With DFT (PBEsol), we obtain for AlCuPtNi in Pmmm, No. 47 a ΔH_f of -0.6 eV atom⁻¹.

Calculations on Ba6Se3TeS2 in C2/m (-2% biaxial strain in the (001) plane) with DFT (PBEsol) yield a static ε_r of 15.